Simulation summary

Calculations on Cu<sub>2</sub>AlBSe<sub>4</sub> in I-4 (+3% strain applied along the [001] axis) with HSE06 yield a cell volume per atom of 19.6 A^3/atom.